Calculated properties

Task: estimate the optB88-vdW//r2SCAN+rVV10 result for the reaction O-[C2H6ClSi]* + Hf(NMe2)4 → O-Hf(NMe2)3* + [C2H6ClSi]NMe2 (Hf(NMe2)4 = tetrakis(dimethylamido)hafnium) at a full inhibitor layer of dichlorodimethylsilane (bound by SiMe2Cl2 + H* → SiC2H6Cl* + HCl; 2.8 per nm²) on non-crystalline SiO2 with 4.1 surface OH groups per square nanometer (A = 1.45 nm² per cell) (remark: not checked against measurements; an unconfirmed saddle; one patch of a glass that a learned potential made; the slab has a lower form).
Answer: transition-state energy (relative to the separated reactants) 1.70 eV and activation barrier (from the adsorbed state) 2.62 eV

Task: estimate the optB88-vdW//r2SCAN+rVV10 result for the reaction [C6H6N]* + HfCp2Cl2 → Cl* + [C6H6N]Hf(C5H5)2Cl (HfCp2Cl2 = dichlorobis(cyclopentadienyl)hafnium) at a full inhibitor layer of aniline (bound by aniline → C6H6N* + ½ H2; 5.4 per nm²), less one molecule per cell, on bare Cu(111) (1.48 nm² cell) (remark: not checked against measurements; a surface atom is drawn up, over an unknown barrier; an inhibitor lifts off the surface, over an unknown barrier; an unconfirmed saddle).
Answer: transition-state energy (relative to the separated reactants) 1.40 eV and activation barrier (from the adsorbed state) 2.23 eV